Calculated properties

Q: What does r2SCAN+SOC give for V_{N}⁰ (site 1 of 2) in CaLaN₄ (calcium lanthanum nitride) (space group C2, #5) (24-atom host supercell)?
A: The density of states within about 0.4 eV of the Fermi level is 0.414 states/eV per atom.

Task: estimate the HSE06 result for the L12 TiAl₃ (1 1 1) surface (d_slab = 9.1 Å).
Answer: density of states within about 0.2 eV of the Fermi level 0.267 states/eV per atom

Task: estimate the HSE06 result for CdCuSi₂P₄ (space group I-4, #82) (remark: doubtful: it includes the strain energy of another functional's geometry).
Answer: energy of formation -0.14 eV/atom

Task: estimate the HSE06 result for the (0 1 0) surface plane of CaBi₂O₄ (calcium bismuth oxide) (space group C2/m, #12) (d_slab = 8.8 Å).
Answer: surface energy 0.80 J/m2

Q: What does r²SCAN give for BaPt₂P (barium platinum phosphide) (space group I4₁/amd, #141)?
A: The lattice constant a is 5.250 Å and the lattice constant c is 15.19 Å.

Q: What does r²SCAN give for Ru_{Fe} in Be₄FeSi (beryllium iron silicide) (space group F-43m, #216) (1/8 substitution)?
A: The lattice constant a is 5.834 Å, the mean distance from the doped site to its 16 nearest neighbours is 2.474 Å and the change in volume per atom is 1.281 %.

Task: estimate the MGGAC result for the (11-20) surface of AgCrTe2 (space group R-3m) (5.9 Å film).
Answer: density of states within about 0.2 eV of the Fermi level 0.189 states/eV per atom, spin polarisation near the Fermi level 98.55 % and largest spin moment on one atom 3.621 μB

Q: What does r2SCAN+rVV10 give for a sheet of CaPb2O2Cl2?
A: The electron affinity is 2.82 eV.

Task: estimate the r²SCAN result for Rb2FeSe2O6 (space group R-3m).
Answer: lattice constant a 5.625 Å and lattice constant c 19.30 Å

Task: estimate the r²SCAN result for Pd₂AgZn₆ intermetallic (space group P-62m, #189).
Answer: volume 14.6 Å³/atom

Task: estimate the HSE06 result for the (0 0 1) surface plane of CaNiGa₂ intermetallic (space group Cmcm, #63) (d_slab = 6.9 Å) (remark: doubtful).
Answer: density of states within about 0.2 eV of the Fermi level 0.349 states/eV per atom

Task: estimate the LDA result for the (1 1 0) surface plane of RhCoZnSn intermetallic (space group F-43m, #216) (d_slab = 8.6 Å) (remark: doubtful).
Answer: work function 5.02 eV

Task: estimate the N12-SX result for the GeS₂ (1 0 0) surface (space group Fdd2, #43) (d_slab = 9.2 Å).
Answer: theoretical band gap 2.54 eV
In the lab, bulk GeS2 (phase not stated) shows a band gap of 3.4 eV.

Task: estimate the rev-vdW-DF2 result for TaRhSi (tantalum rhodium silicide) (space group Pnma, #62) (remark: doubtful: the average over energy may be far from the value at the Fermi level itself, and can even change the other way).
Answer: density of states within about 0.4 eV of the Fermi level 0.337 states/eV per atom

Task: estimate the r2SCAN+rVV10 result for Wᵢ⁰ in W₃MoSe₂Te₆ (space group P3m1, #156) (36-atom host supercell).
Answer: largest shift of a host atom 1.867 Å

Task: estimate the HSE06 result for As_{Si} in hexagonal YSi₂ (6.25% As-doped).
Answer: density of states within about 0.4 eV of the Fermi level 0.422 states/eV per atom

Q: What does PBEsol give for V_{P}⁰ (next to 5 Re) in Re₃P₄ (rhenium phosphide) (space group P-1, #2) (35-atom host supercell)?
A: The density of states within about 0.4 eV of the Fermi level is 0.448 states/eV per atom.

Q: What does PBEsol+U+SOC give for the melilite-type Be₂Pr₂GeO₇ (1 0 0) surface (d_slab = 3.8 Å) (remark: not the ground state)?
A: The net moment is 0.33 μB/atom.

Task: estimate the r2SCAN+rVV10 result for Ta_{Sr} in cubic double perovskite Sr₂AlNbO₆ (1/8 substitution).
Answer: theoretical widest gap near the Fermi level 2.139 eV and theoretical gap between filled and empty levels 0.972 eV

Task: estimate the PBEsol result for Te_{Se}⁰ in BaTeSe₂ (space group C2/c, #15) (32-atom host supercell).
Answer: largest shift of a host atom 0.151 Å

Task: estimate the vdW-DF-cx result for the (110) surface of NbPt2 (space group I4/mmm) (4.8 Å film) (remark: doubtful: it includes the strain energy of another functional's geometry).
Answer: surface energy 2.25 J/m2

Q: What does PBEsol+D3 give for Ge_{P} (site 2 of 4) in a sheet of SiP₂ (1/32 substitution)?
A: The electron affinity is 5.28 eV.

Q: What does r²SCAN give for the (11-20) surface plane of LaIrCoO₆ (lanthanum iridium cobalt oxide) (space group P312, #149) (d_slab = 5.0 Å)?
A: The net moment is 0.56 μB/atom.

Q: What does PBEsol give for the (0 1 0) surface plane of MgCd₄Se₅ (magnesium cadmium selenide) (space group Cm, #8) (d_slab = 4.3 Å)?
A: The electron affinity is 3.77 eV.